DFT results

[rVV10] ordered Si0.125Ge0.875 (Pmm2), neutral vacant germanium site (site 2 of 5), calculated in a cell of 32 atoms: computed energy separation between the highest filled and lowest empty states = 0.000 eV
[HSE06] MgZn5O6 (R3), substitutional copper impurity at the zinc site (site 3 of 3), on 1 of 10 sublattice sites: computed energy separation between the highest filled and lowest empty states = 2.480 eV, M_tot per cell = 1 μ_B, maximum local spin moment = 0.793 μ_B
[PBEsol] MnFe2Al (Immm), substitutional cadmium impurity at the aluminum site, +0.75% (100) biaxial strain ({110} of the parent cubic lattice), 1 out of 8 replaced (remark: doubtful: the moment doesn't fit the electron count, so bands are partly filled on this k-mesh): computed energy separation between the highest filled and lowest empty states = 0.000 eV
[r²SCAN] stannite copper cadmium tin sulfide, neutral cadmium antisite on the sulfur site, calculated in a cell of 32 atoms: computed energy separation between the highest filled and lowest empty states = 0.000 eV
[r²SCAN0] Ga2Se2S (P1), substitutional arsenic impurity at the selenium site (site 1 of 4), 25% As substitution: computed energy separation between the highest filled and lowest empty states = 0.000 eV
[PBE] Ga2Al3Sb4As (Cm), neutral antimony antisite on the aluminum site (site 2 of 3), calculated in a cell of 30 atoms: computed energy separation between the highest filled and lowest empty states = 0.000 eV
[HSE06@PBE] ordered Ge1.5Si1.5N4 (Pm), substitutional carbon impurity at the nitrogen site (site 1 of 8), 6.25% C substitution: computed energy separation between the highest filled and lowest empty states = 1.833 eV, M_tot per cell = 1 μ_B, maximum local spin moment = 0.233 μ_B
[LDA] In5AlAs6 (P1), substitutional phosphorus impurity at the arsenic site (site 4 of 6), on 1 of 12 sublattice sites: computed energy separation between the highest filled and lowest empty states = 0.026 eV
[SCAN] BiSbSeTe2 (R3m), substitutional arsenic impurity at the selenium site, 25% As substitution: computed energy separation between the highest filled and lowest empty states = 0.000 eV
[PBE0] Hf3TiO8 (Fmm2), Ta substituting for Hf (4-fold site), 1 in 6: computed energy separation between the highest filled and lowest empty states = 0.000 eV, M_tot per cell = 1 μ_B, maximum local spin moment = 0.447 μ_B
[PBEsol+D3] In4TeSe2S (P3m1), As substituting for Se (site 2 of 2), 25% As: computed energy separation between the highest filled and lowest empty states = 0.000 eV
[PBEsol] Cd2HgTe3 (Pm), substitutional indium impurity at the cadmium site (site 4 of 4), on 1 of 8 sublattice sites: computed energy separation between the highest filled and lowest empty states = 0.000 eV